Formula & Symmetry & System & Theory & Remark & Result \\
\hline
KAgTe (100) & P4/nmm & 14.2 Å thin film & PBEsol & - & electron affinity 2.70 eV \\
HfZrTiSe6 & P3m1 & Sc substituting for Hf, 1 in 4 & PBE+D3(BJ) & doubtful: the average over energy may be far from the value at the Fermi level itself, and can even change the other way & DOS near E_F (about ±0.4 eV) 0.245 states/eV per atom \\
orthorhombic ZnGeN2 (010) & Pna21 & 9.6 Å thin film & PBE & - & electron affinity 4.29 eV \\
MoRh (11-20) & P-6m2 & 5.5 Å thin film & PET-OMat-S (machine-learned potential) & - & surface energy γ 2.50 J/m^2 \\
La4BiSb & I4mm & neutral Bi vacancy, 30-atom cell, from the pure elements & PET-OMat-S (machine-learned potential) & - & defect formation energy 3.65 eV \\
TiMoAl6 & P4/mmm & substitutional W impurity at the Ti site (WTi), (001)-oriented, in-plane biaxial strain of -1.2%, 1 of 4 sites doped & PET-OMAD-S (machine-learned potential) & - & energy of substitution 1.02 eV \\
Al5GaAs6 (10-10) & P31m & 12.1 Å thin film & MACE-MPA-0 (machine-learned potential) & - & surface energy γ 0.60 J/m^2 \\
Ru3Ga & P63/mmc & - & PBEsol & - & E_form 0.06 eV atom⁻¹ \\
Pt3Cd & Pm-3m & (111) surface, 9.2 Å film & r2SCAN & - & DOS near E_F (about ±0.2 eV) 0.990 states/eV per atom \\
GaAl4As4Sb & Cm & Te substituting for As (site 4 of 4), 1 in 12 & LDA & doubtful: it includes the strain energy of another functional's geometry & energy of substitution 1.05 eV \\
Al2CS & R3m & under -2% of biaxial strain in the (0001) plane (on the ordered crystal's own axes) & LDA & - & calculated largest energy gap near the Fermi level 0.693 eV; calculated E_LUMO − E_HOMO 0.693 eV \\
Lu2O3 & - & (0001)-oriented slab, around 12 angstroms thick, outermost oxygen swapped out for sulfur & LAK & - & ionization potential (IP) 7.72 eV \\
ZrTi2SnS8 & P2 & 2D form, 1 ML & rev-vdW-DF2 & - & mean nearest-neighbor separation 2.454 angstrom; distance between the outermost atomic planes 2.958 angstrom; lattice parameter along the a axis 6.107 angstrom; lattice parameter b 7.129 angstrom \\
TaW2MoN4 & Amm2 & substitutional C impurity at the N site (CN) (next to 2 Ta and 4 W), x_C = 12.5% & r2SCAN & - & lattice parameter along the a axis 2.864 angstrom; lattice parameter b 5.782 angstrom; cell parameter along the c axis 10.04 angstrom; mean dopant-site bond length (CN = 6) 2.200 angstrom; volumetric strain based on volume per atom 0.207 % \\
LaYTa2O8 & C2 & - & LDA & - & E_form -3.61 eV atom⁻¹ \\
orthorhombic PtSi (001) & Pnma & 5.9 Å thin film & PBEsol & - & DOS near E_F (about ±0.2 eV) 0.527 states/eV per atom \\